Calculated properties

According to r2SCAN, Fe7Li7Mn2O16 [#1] has a largest atom-resolved magnetic moment of 3.84 μB, a magnetization of 0.16 T and an energy by which FM order is favored over the best competing order of -360 meV per magnetic atom.

According to r2SCAN+U, Cs2F6MoNa [#225] (remark: the magnetic order is undecided) has a largest atom-resolved magnetic moment of 1.76 μB, a magnetization of 0.20 T and an energy by which FM order is favored over the best competing order of 0.0 meV per magnetic atom.

According to r2SCAN+U, manganous chloride (MnCl2) [#60] has a largest atom-resolved magnetic moment of 4.49 μB, a magnetization of 0.00 T and an energy by which FM order is favored over the best competing order of -31 meV per magnetic atom.

According to r2SCAN, CrHLi2O2 [#71] has a largest atom-resolved magnetic moment of 2.25 μB, a magnetization of 0.00 T and an energy by which FM order is favored over the best competing order of -51 meV per magnetic atom.

According to r2SCAN, Co3Ni [#123] has a largest atom-resolved magnetic moment of 2.04 μB, a magnetization of 1.70 T, a magnitude of the spin polarisation P at the Fermi energy of 70 % and an energy by which FM order is favored over the best competing order of 208 meV per magnetic atom.

At the r2SCAN level, FeLiO4Si [#74] shows a largest atom-resolved magnetic moment of 3.91 μB, a magnetization of 0.00 T and an energy by which FM order is favored over the best competing order of -25 meV per magnetic atom.

At the PBE level, AsCoPaSb [#129] shows a largest atom-resolved magnetic moment of 0.95 μB, a magnetization of 0.00 T, a magnitude of the spin polarisation P at the Fermi energy of 0.0 % and an energy by which FM order is favored over the best competing order of -1 meV per magnetic atom.

According to r2SCAN+U, CuMnNi3O5 [#8] has a largest atom-resolved magnetic moment of 4.20 μB, a magnetization of 0.72 T and an energy by which FM order is favored over the best competing order of -35 meV per magnetic atom.